DFT results

We ran RPBE ΔSCF on r²SCAN+rVV10 geometries on a surface Ru atom (bonded to 9 Ru, and to 2 C of the adsorbate; 1.0 Å below the adsorbate-free surface's top heavy atom) beside intact adsorbed 1,3-dimethylimidazol-2-ylidene on (2×2)-O/Ru(0001) (0.25 ML, hcp hollow) (coverage 0.99 per nm²) (remark: its lab check passed, but had no case like this; a bond of the surface opens) and found that its Ru 3d5/2 core-level binding energy relative to EF (calibrated against one experimental peak) is 279.91 eV and its ΔEB(Ru 3d5/2) relative to the substrate line is -0.09 eV. When a Ru atom (in C8H10O2Ru; bonded to 6 C, and to 2 Al of the surface) of reacted tricarbonyl(2,3-dimethylbutadiene)ruthenium (split into C8H10O2Ru (on Al and Ru) and CO (on Ru)) on pristine RuAl(110) (coverage 1.00 per nm²) is calculated with r²SCAN ΔSCF on r²SCAN+rVV10 geometries (remark: its lab check passed, but had no case like this; its calibration, in a metal, may not carry over; other products may be lower; less sure for a transition metal in a compound), the Ru 3d5/2 core-level binding energy relative to EF (calibrated against one experimental peak) is 279.78 eV.